PBEsol on r²SCAN+rVV10 geometries gives a freestanding HfO2 membrane with (001) faces and 6 cation layers, derived from the polar oIII polymorph (Pca2_1) (polar axis c, with 2 × (O replaced by NH) on each face per 26 Å² cell, faces named by its polarization as cut) (remark: not checked against measurements; the film left that phase as it relaxed, and what it became depends on the search; sensitive to the arrangement of H) a vacuum level (VL) offset of the +P face with respect to the −P face of 0.00 eV. LDA on r²SCAN+rVV10 geometries gives a freestanding Hf0.5Zr0.5O2 membrane with (100) faces and 4 cation layers, derived from the polar oIII polymorph (Pca2_1) (polar axis c, Hf and Zr in alternate planes, with 2 H2O taken up on each face per 26 Å² cell) (remark: not checked against measurements; sensitive to the arrangement of H) a vacuum level (VL) offset of the +P face with respect to the −P face of -0.39 eV. r²SCAN+rVV10 predicts that a freestanding ZrO2 membrane with (001) faces and 6 cation layers, derived from the polar oIII polymorph (Pca2_1) (polar axis c, with 1 H2O taken up on each face per 27 Å² cell, faces named by its polarization as cut) (remark: not checked against measurements; the film left that phase as it relaxed, and what it became depends on the search; sensitive to the arrangement of H) has a vacuum level (VL) offset of the +P face with respect to the −P face of -0.10 eV.